r2SCAN predicts that Sn$_6$CaSr (R$\bar{3}$m) has a closest Sn–Sn contact distance of 3.05 Å, a nearest-neighbour bond length d(Ca–Sn) of 3.35 Å and a nearest-neighbour bond length d(Sr–Sn) of 3.44 Å.

r2SCAN+U predicts that V$_4$Rb$_2$O$_9$ (P4$_2$/m) has a nearest-neighbour bond length d(V–O) of 1.63 Å and a nearest-neighbour bond length d(Rb–O) of 3.05 Å.